First-principles data

Q: What does r2SCAN+U give for CrV(PO4)2F2 (P-1)?
A: The elastic stiffness constant C44 is 68.6 GPa, the elastic stiffness constant C55 is 68.3 GPa, the elastic stiffness constant C66 is 18.1 GPa, the elastic stiffness constant C14 is -5.1 GPa, the elastic stiffness constant C15 is 1.1 GPa and the elastic stiffness constant C16 is -11.0 GPa.

Q: What does r2SCAN+U give for Li2NiSiO4 (Pc)?
A: The total magnetic moment per atom is 0.00 μB per atom.

Q: What does DFT (r2SCAN) give for orthorhombic La3Al5 (Cmcm, no. 63)?
A: The NN Al–Al separation is 2.66 Å and the shortest La–Al bond length is 3.25 Å.

Task: estimate the DFT (r2SCAN) result for rhombohedral Rb4TlAc3O8 (R-3m, no. 166).
Answer: avg. Bader charge (Rb) 0.81 e, avg. Bader charge (Tl) 1.38 e, avg. Bader charge (Ac) 2.18 e and avg. Bader charge (O) -1.40 e

Task: estimate the DFT (r2SCAN) result for tetragonal ordered Mg0.9375Zn0.0625O (P4/mmm, no. 123).
Answer: average Bader volume per Mg atom 4.5 Å^3, average Bader volume per Zn atom 8.5 Å^3 and average Bader volume per O atom 13.9 Å^3

Q: What does DFT (r2SCAN) give for tetragonal CoAu2Zn5 (I4/mmm, no. 139)?
A: The total magnetic moment per atom is 0.00 μB per atom.

Q: What does DFT (r2SCAN) give for triclinic Ba3WO6 (P1, no. 1)?
A: The modulus of rigidity is 37.4 GPa, the E is 99.2 GPa, the lateral contraction ratio ν is 0.33, the volumetric mass density is 7.06 g/cm³, the bulk modulus of elasticity is 94.7 GPa and the Ranganathan–Ostoja-Starzewski anisotropy index is 0.17.

Task: estimate the DFT (r2SCAN) result for orthorhombic LaNi2Zn5 (Immm, no. 71).
Answer: incompressibility 86 GPa

Task: estimate the r2SCAN+U result for monoclinic MnFeP4O12 (C2/c, no. 15).
Answer: Pugh's ductility index (B/G) 1.92, v_l 5.76 km s⁻¹, transverse wave speed c_T 3.19 km s⁻¹, Debye sound velocity v_D 3.56 km s⁻¹, Θ_D 458 K and κ_min 1.3 W m⁻¹ K⁻¹

Task: estimate the DFT (r2SCAN) result for LiGaGeO4 (R-3).
Answer: in-plane electron effective mass m*_ab 0.44 m₀ and m_e* along c 0.43 m₀

Task: estimate the DFT (r2SCAN) result for monoclinic La5Ga2Ge5 (C2/m, no. 12).
Answer: real part of the dielectric function at 633 nm 2.1 and optical dielectric constant (imaginary part, 633 nm) 21

Q: What does DFT (r2SCAN) give for tetragonal Sc5CoCu4 (P4/mmm, no. 123)?
A: The maximum integrated spin magnetization within an atomic sphere is 1.33 μB.